At the DFT (r2SCAN) level, La2Ni4CuGe3(103) surface (space group P4mm, #99) shows a surface energy of 1.1 J/m2.
At the DFT (r2SCAN) level, Mg3Ag2(11-20) surface (space group R-3m, #166) shows a work function of 4.0 eV.
At the optB86b-vdW level, K2HgO2 (space group I4/mmm, #139) shows a magnetic moment of 0.0 μB/atom.
At the DFT (r2SCAN) level, Cu2BeGeSe4 (space group I-4, #82) shows a density of 5.38 g/cm³, an energy above competing phases of 8 meV/atom and a cohesive energy of 3.66 eV/atom.
At the DFT (r2SCAN) level, Sc6SiS5 (space group C2/m, #12) shows a density of 3.48 g/cm³, an energy above competing phases of 3 meV/atom, a cohesive energy of 5.55 eV/atom and a states at Fermi level of 0.42 per eV per atom.
According to DFT (r2SCAN), Ca4Rh7Bi6 (space group Im-3m, #229) has a formation energy of -0.6 eV/atom.
At the r²SCAN+rVV10 level, In2GeTe (space group R-3m, #166) shows a formation energy of -0.1 eV/atom.
At the RPA, on RPBE's structures level, Nd2CoC(001) surface (space group Immm, #71) shows an adsorption energy of CO in the RPA of -1.91 eV.
At the DFT (r2SCAN) level, the (110) surface of Heusler Co2FeGe (space group Fm-3m) shows an adsorption energy of whole H2O in r2SCAN of -0.49 eV.
According to DFT (r2SCAN), NaCu9Ge4 (space group I4/mcm, #140) has a magnetic moment of 0.0 μB/atom.
At the r²SCAN+rVV10 level, Th2Mn12P7 (space group P-6, #174) shows a magnetic moment of 0.0 μB/atom.
At the hybrid DFT (HSE06) level, Rb2TeO3 (space group C2/m) shows a computed least direct gap of 4.93 eV and a computed band gap with spin-orbit coupling of 4.78 eV.